formula	space group	system	theory	remark	in-plane normal stress along [010] at maximum stress (tension positive) [GPa]	in-plane normal stress component orthogonal to [010] at the stress maximum (positive if tensile) [GPa]	shortest Nb–N bond length at peak stress among bonds present in the unstrained crystal [Å]	largest separation of initially neighbouring niobium and nitrogen atoms at the highest stress reached [Å]
NbN	Fm$\bar{3}$m	in uniaxial strain normal to (100), lateral lattice held	r²SCAN	in r2SCAN the structure is unstable, or nearly so, even before it's strained	18.9	18.9	2.21	2.54